formula & case & functional & remark & Bader charge of the reacting Si atom at the transition state [e] & Bader charge of the reacting Mo atom at the transition state [e] & Bader charge of the reacting Cl atom at the transition state [e] \\
\hline
a-SiO₂ (4.1 OH/nm²) & reaction [C2H2N3]* + MoCl5 → Cl* + [C2H2N3]MoCl4 at a full inhibitor layer of 1,2,4-triazole (bound by triazole + OH* → C2H2N3* + H2O; 3.4 per nm²), less one molecule per cell,, in-plane cell area 1.45 nm² & r2SCAN+rVV10 & an unconfirmed saddle; one patch of a glass that a learned potential made; the slab has a lower form & 3.29 & 2.12 & -0.73 \\